First-principles data

According to r2SCAN+rVV10 with HSE06 band edges, a vanadium dopant on a Zn site in ordered Cd0.2Zn0.8Te0.8S0.2 (Imm2) (4d site at (0, 0.41, 0.05)) (remark: further charges may be stable) has a number of unpaired electrons per defect of charge +1 of 2 and a number of unpaired electrons per defect of charge 0 of 3.
At the r2SCAN+rVV10 with HSE06 band edges level, F_Se in SSeSi (Cmmm) shows a number of unpaired electrons per defect of charge +1 of 0.00, a number of unpaired electrons per defect of charge 0 of 1 and a number of unpaired electrons per defect of charge -1 of 0.00.
At the r2SCAN with HSE06 band edges level, C_O in In2O6Te (P321) (6g (0.09, 0.21, 0.22)) (remark: further charges may be stable) shows a number of unpaired electrons per defect of charge +4 of 0.00, a number of unpaired electrons per defect of charge +3 of 1, a number of unpaired electrons per defect of charge +2 of 0.00 and a number of unpaired electrons per defect of charge 0 of 0.00.
According to r2SCAN with HSE06 band edges, Pb_Bi in Bi2BrNdO4 (P4/mmm) has a number of unpaired electrons per defect of charge +1 of 0.00, a number of unpaired electrons per defect of charge 0 of 1 and a number of unpaired electrons per defect of charge -1 of 0.00.